At the rev-vdW-DF2 level, CH3N(CH3)CH2C(CH3)O adsorbed on Ni-terminated δ-Ni2Si(100) (axes b < a < c) precovered with 15.3 Si per nm² (1.05 nm² cell) (remark: this method missed its lab check on clean surfaces; the surface itself rearranges) shows an adsorption energy E_ads (negative = bound) of -2.32 eV and an E_ads − E_ads(clean surface), positive if weaker of -0.30 eV.
According to DFT-r2SCAN, an isolated 1.78 nm thick (10-10) slab of Ta2N in P-3m1, trigonal (20 atomic layers, both faces Ta-terminated and cut 0.89 Å above the next Ta layer) (remark: this method missed its lab check on elements' work functions; magnetic here, unlike the bulk, perhaps spuriously) has a Φ of 4.24 eV.
At the HSE06 on r2SCAN geometries level, an O atom (bonded to 2 In and 2 Zn; to 1 In and 2 Zn without the defect; 2.88 Å from the defect) at interstitial H (charge -1; as H on metal; nearest metals Zn at 1.6 Å, Zn at 2.4 Å, In at 2.7 Å, In at 3.3 Å and In at 3.4 Å) in a-InZnO (In:Zn = 2:1) (remark: such values missed their lab check; a learned potential made the glass; usually not the lowest form at this charge) shows a ¹⁷O NMR quadrupolar coupling parameter C_Q of 0.95 MHz.
At the PBEsol on r2SCAN geometries level, Rh migration by the vacancy mechanism in Ti2N in P42/mnm (on Ti's site, paired with a vacancy of Ti, rich limits set by the pure elements or spontaneous vacancies, ignoring other compounds) (remark: the same calculation in r2SCAN missed its lab check; diffusion in real samples may be far faster) shows a Ti-rich activation energy for diffusion via equilibrium vacancies of 5.85 eV and a N-rich activation energy for diffusion via equilibrium vacancies of 3.64 eV.